First-principles data

1. Ti2Ta2Ru5Al (Amm2), -1% uniaxial strain along [001]: DFT-PBEsol volume 14.5 Å³ per atom